Task: estimate the MACE-MPA-0 (machine-learned potential) result for K2Pb2Ge2O7 in P-3.
Answer: isotropic shear modulus μ (Hill approximation) 18.96 GPa, Young's modulus (Voigt–Reuss–Hill average) 48.79 GPa, C11 80.13 GPa, C12 33.87 GPa, C13 14.33 GPa and C33 64.36 GPa